Calculated properties

We ran r²SCAN on Li$_2$ZnGeSe$_4$ (space group No. 7) and found that its net Bader charge of selenium is -0.92 e.

We ran r²SCAN on Li2WSe4 (space group I-42m) and found that its net Bader charge of selenium is -0.80 e.

When LISe (LiInSe$_2$) (space group No. 166) is calculated with r²SCAN, the net Bader charge of selenium is -1.09 e.